Calculated properties

| crystal | space group | system | functional | result |
|---|---|---|---|---|
| C4H3Cl2NS | No. 14 | P = 1.5 GPa | RS-DDH | calculated smallest direct gap 5.367 eV |
| C6H6AlIO2 | No. 2 | P = 1 GPa | SevenNet-0+D3(BJ) (machine-learned potential) | volume 10.8 Å³ per atom |
| Mg2Gd3Cd | No. 65 | - | BEEF-vdW | density of states within about 0.2 eV of the Fermi level 1.213 states/eV per atom; spin polarisation near the Fermi level -12.61 %; largest spin moment on one atom 6.933 μB |
| CrAsS4 | C2/m | started as C2/m (form 2) | rVV10 | density of states within about 0.2 eV of the Fermi level 0.541 states/eV per atom; spin polarisation near the Fermi level 28.44 %; largest spin moment on one atom 2.203 μB; energy relative to the C2/m (form 1) structure -30.83 meV/atom |
| LaAu2CdGa2 | No. 164 | -1.5% uniaxial deformation along [0001] | MACE-MPA-0 (machine-learned potential) | volume 21.4 Å³ per atom |
| Nb4GaC2 | R-3m | - | r²SCAN+rVV10 | energy of formation -0.59 eV per atom |
| NbPt3S8 | No. 164 | (0001) biaxial strain, ε = +1.2% | r²SCAN+D3(BJ) | volume 19.1 Å³ per atom |
| Sc4PtNi2Al | No. 166 | - | DFT (r2SCAN) | energy of formation -0.70 eV per atom |